Computed values

amorphous InGaZnO4, O atom (of a hydroxyl; neighbours Zn at 1.99 Å (which has 4 O), In at 2.18 Å (6 O), Zn at 2.31 Å (5 O); H at 0.978 Å; 0.98 Å from the defect) at interstitial H (charge +1; as a hydroxyl; nearest metals Zn at 2.3 Å, In at 2.5 Å, Zn at 2.6 Å, Ga at 2.6 Å and Zn at 2.8 Å), 1 eV broadening, energy scale calibrated to ZnO's measured peak / LAK with a full core hole on r2SCAN geometries (remark: such values missed their lab check; a learned potential made the glass) / onset of the O K-edge absorption (where the cross-section reaches 0.25 Mb): 533.31 eV / centroid of the O K-edge absorption (over 528 to 548 eV): 539.51 eV / peak energy of the O K-edge absorption (1st of 3 peaks): 535.8 eV / peak energy of the O K-edge absorption (2nd of 3 peaks): 538.2 eV / peak energy of the O K-edge absorption (3rd of 3 peaks): 546.4 eV